Within r2SCAN, a Zr-on-Y substitution in cubic yttrium oxide (energetically preferred configuration in each charge state) (remark: not checked against measurements) is found to have a lowest principal value of the force dipole tensor at defect charge q = +1, Fermi level at the top of the valence band (positive when it dilates the crystal) of -7.6 eV, a median eigenvalue of Pij for q = +1 and EF = Ev (positive = lattice expansion) of -6.8 eV and a largest principal value of the elastic dipole tensor in charge state +1 with the Fermi level at the VBM (positive for lattice expansion) of -5.5 eV.